LaRu2Sb2 [I4/mmm], 99Ru Mössbauer spectrum
functional: r2SCAN meta-GGA
isomer shift against Ru metal (Ru): -0.67 mm/s
quadrupole coupling (Ru): -0.16 mm/s
field gradient Vzz (Ru): -2.13 ×10²¹ V/m²
field gradient's asymmetry (Ru): 0.00

cesium tellurite (Cs2TeO3) [P321]
functional: r2SCAN+rVV10
shear modulus: 8.2 GPa
Young's modulus: 22.0 GPa
Poisson ratio: 0.35
density: 4.76 g/cm³
hydrostatic bulk modulus: 23.8 GPa
universal anisotropy index: 0.93

CmFe2AsN [Cmcm]
functional: r2SCAN meta-GGA
theoretical band gap with spin-orbit coupling: 0.00 eV

Sn3Co2Se3 [R-3], 119Sn Mössbauer effect
functional: r2SCAN meta-GGA
mean isomer shift against CaSnO3 or SnO2: 2.35 mm/s

Al2Fe9Ta [P4/mmm]
functional: r2SCAN meta-GGA
interband ε2 (3 eV): 16
interband ε2 (5 eV): 7.6

NpSrF6 [Fm-3m]
functional: r2SCAN+U
formation energy: -4.02 eV per atom

Au4Si [Im-3m]
functional: r2SCAN meta-GGA
electrons per atom (filled shells, Au 5d): 9.7
band centre from the Fermi level (filled shells, Au 5d): -4.26 eV
electrons per atom (filled shells, Si 3p): 3.4
band centre from the Fermi level (filled shells, Si 3p): -4.25 eV

Cu4RhZr [F-43m]
functional: r2SCAN meta-GGA
interband ε2 (0.5 eV): 63
interband ε2 (0.75 eV): 49
interband ε2 (1 eV): 37
interband ε2 (1.25 eV): 44
interband ε2 (1.5 eV): 20
interband ε2 (2 eV): 25

Mo3Nb4Ta4 [C2/m]
functional: r2SCAN meta-GGA
absorption of a small sphere in water (400 to 700 nm): 12 μm²/μm³
absorption of a small sphere in water (700 to 1350 nm): 4.5 μm²/μm³

InCu2O4 [I41/a]
functional: HSE06 hybrid DFT
theoretical least direct gap: 1.83 eV

RhScY [P-62m]
functional: r2SCAN meta-GGA
reflectance (450 nm): 51 %
reflectance (550 nm): 42 %
reflectance (633 nm): 41 %
reflectance (650 nm): 43 %

Sr2AgGa3Sn4 [P-4m2]
functional: r2SCAN meta-GGA
electrons per atom (filled shells, Sn 5s): 1.4
band centre from the Fermi level (filled shells, Sn 5s): -7.45 eV
electrons per atom (filled shells, Sn 5p): 2.9
band centre from the Fermi level (filled shells, Sn 5p): -3.05 eV

V(SO4)F [P-1]
functional: r2SCAN+U shifted to the HSE06 gap
refractive index at long wavelengths: 1.71
electronic permittivity: 2.92
refractive index at 589 nm: 1.74
birefringence at long wavelengths: 0.065
birefringence at 589 nm: 0.076
Abbe number: 26

Al3Pd2Rh [P-3m1]
functional: r2SCAN meta-GGA
nearest neighbours (Pd–Al): 2.59 Å
nearest neighbours (Rh–Al): 2.61 Å

Ga12MnY3 [P4/mmm]
functional: r2SCAN meta-GGA
log moment slope with log volume: 0.55
hydrostatic bulk modulus: 71.1 GPa

Mn2Ti3O8 [C2/m]
functional: r2SCAN+U
Curie Weiss temperature: -2.7 K